compound & space group & system & method & remark & result \\
\hline
trigonal tungsten aluminum nitride (W5AlN6) & P3m1 & - & HISS & - & N(E) within ~0.4 eV of E_F 0.449 states/eV per atom \\
chalcopyrite AgAlS2 & - & Mo incorporated on the Ag sublattice, 1 out of 8 & HSE & - & lattice parameter a 5.744 Å; length of lattice vector c 10.39 Å; ⟨d⟩ from the doped site to its 4 NNs 2.586 Å; ΔV/V (per-atom volumes) 0.134 % \\
rhombohedral intermetallic RbNa2Au3Bi2 & R-3m & neutral vacancy on the Rb sublattice, 32-atom supercell, referenced to the pure elements & r²SCAN & - & defect formation enthalpy ΔH_f 1.9 eV \\
monoclinic intermetallic Ti5Zn2Ga5 & C2/m & Ta incorporated on the Ti sublattice (next to 6 Ga, 2 Ti and 4 Zn), Ta doping level: 10% & AM05 & - & N(E) within ~0.4 eV of E_F 0.589 states/eV per atom \\
trigonal sodium silver thallium selenide (NaAg2TlSe2) & P-3m1 & (11-20) face, 8.9 Å thick layer & r²SCAN & - & electron affinity 3.6 eV \\
orthorhombic lanthanum oxide (LaO3) & Cmcm & - & PET-MAD-S 1.6 (machine-learned potential) & - & volume per atom 13 A^3/atom \\
β-KP2BiSe6 & - & neutral vacancy on the Se sublattice (site 2 of 6), 40-atom supercell, referenced to the pure elements & r²SCAN & - & defect formation enthalpy ΔH_f 0.8 eV \\
tetragonal ordered Cd0.75Zn0.25Te & P-4m2 & In incorporated on the Cd sublattice (site 1 of 2), 1 out of 12 & r²SCAN & - & lattice parameter a 4.561 Å; length of lattice vector c 13.04 Å; ⟨d⟩ from the doped site to its 4 NNs 2.938 Å; ΔV/V (per-atom volumes) 1.230 % \\
GeSi7 & R-3m & Sb substituting for Ge, under +0.8% of biaxial strain in the (0001) plane ({111} on the underlying cubic axes), 1 in 4 & SCAN+rVV10 & - & N(E) within ~0.4 eV of E_F 0.429 states/eV per atom \\
cubic barium zinc rhenium oxide (Ba2ZnReO6) & Fm-3m & neutral vacancy on the Re sublattice, periodic cell with 40 atoms & GGA-PBEsol & - & net spin magnetization integrated over the cell 0.939 μB; largest local spin magnetic moment μ_spin 0.084 μB \\
trigonal magnesium lead selenide (MgPb2Se3) & P-3m1 & S incorporated on the Se sublattice (site 3 of 4), 1 out of 18 & SOGGA & doubtful: it includes the strain energy of another functional's geometry & ΔE_sub -0.1 eV \\
tetragonal intermetallic Ni3InAl2 & P4/mmm & - & r²SCAN & - & lattice parameter a 2.926 Å; length of lattice vector c 9.014 Å; density 7.421 g/cc; mean nearest-neighbour distance 2.507 Å; closest atom–atom distance 2.451 Å \\
Al3GaSb2As2 & Cmm2 & - & r²SCAN & - & B_0 64 GPa \\
orthorhombic KCNS(010) surface & - & 9.9 Å thick layer & revTPSS & - & ionization potential 6.0 eV \\
monoclinic Lu2SiO5 & P2_1/c & Hf incorporated on the Lu sublattice (site 2 of 2), 1 out of 8 & DD-r2SCANH & doubtful: differences from other cells or methods may come from unequal k-meshes, smearings or other settings & largest local spin magnetic moment μ_spin 0.281 μB \\
hexagonal hafnium zirconium antimonide (Hf2Zr3Sb3) & P6_3/mcm & - & MS-PBEl & - & N(E) within ~0.4 eV of E_F 0.820 states/eV per atom \\
tetragonal intermetallic VPdAu(110) surface & I4mm & 3.9 Å thick layer & HSEsol & doubtful & workfunction 4.6 eV \\
cubic double perovskite Ba2YMoO6 & - & W incorporated on the Mo sublattice, 1 out of 4 & vdW-DF2 & - & N(E) within ~0.4 eV of E_F 0.388 states/eV per atom \\
orthorhombic intermetallic CrAl & Pnma & neutral vacancy on the Cr sublattice (next to 10 Al and 4 Cr), periodic cell with 32 atoms & r²SCAN & doubtful: the moment doesn't fit the electron count, so bands are partly filled on this k-mesh & net spin magnetization integrated over the cell 2.576 μB; largest local spin magnetic moment μ_spin 2.762 μB \\
CaCu6Al6 & C2/m & neutral Al vacancy (site 3 of 3), 26-atom cell, from the pure elements & PET-OMat-S (machine-learned potential) & - & defect formation enthalpy ΔH_f 1.6 eV \\
tetragonal Pb4SnSe2Te3(100) surface & I4mm & 6.7 Å thick layer & HSE & - & theoretical minimum direct band gap 0.953 eV \\
rhombohedral tantalum ruthenium cobalt silicide (Ta2RuCoSi2) & R-3m & (11-20) face, 7.8 Å thick layer & r²SCAN & - & N(E) within ~0.2 eV of E_F 0.737 states/eV per atom \\
chalcopyrite CuGaS2 & - & Ge incorporated on the Ga sublattice, 1 out of 8 & optB86b-vdW & - & theoretical HOMO-LUMO gap 0.000 eV \\
monoclinic Ba2GeNAs & P2_1/m & neutral vacancy on the As sublattice, 40-atom supercell, referenced to the pure elements & r²SCAN & - & defect formation enthalpy ΔH_f 2.4 eV \\